DFT results

## TlBiSSe (space group P4/mmm, no. 123)
SevenNet-l3i5 (machine-learned potential) results
lowest optical phonon frequency at Γ (imaginary shown as negative): -168.1 cm⁻¹

## SnSSe, sheet
PBE results
conduction band minimum below the vacuum level: 5.3 eV

## Ga2AlP3 (space group Cmc21, no. 36), ordering with Cmc21 symmetry, 33% of pairs unlike
PBE results
mean atomic volume: 21 Å^3/atom

## BaCdF2Cl2 (space group R-3m, no. 166)
PBE+D3(BJ) results
mean atomic volume: 24 Å^3/atom